Computed values

- decomposition of surface-bound Ta(CH3)3Cl2 to surface-bound Ta(CH3)3Cl and Cl on Si-terminated TaSi2(10-12) bearing an Cl precoverage of 7.9 per nm², surface cell area 1.53 nm²: rev-vdW-DF2 (remark: this method missed its lab check on clean surfaces' barriers; the layer has a lower arrangement that the search missed; the surface itself rearranges; counts from the reactant's rearranged layer; the top may be too high, as its layer is in a higher form than the reactant's; may include a further rebuilding of the surface; no saddle was found on the path; it binds differently on the clean surface) E_max(covered) − E_max(clean) along the proposed path, each referenced to the gas 1.81 eV
- dissociation of Ir(acac)(CO)2* into Ir(CO)2* and acac* on Ir(111) holding 11.2 Al adatoms per nm², 1.61 nm² cell, acac: acetylacetonate: rev-vdW-DF2 (remark: this method missed its lab check on clean surfaces' barriers; the surface itself rearranges; the layer rearranges into a higher form than its reference, and a lower one may exist; the search may have missed a lower arrangement of the layer; no saddle was found on the path; it binds differently on the clean surface) E_max(covered) − E_max(clean) along the proposed path, each referenced to the gas -1.99 eV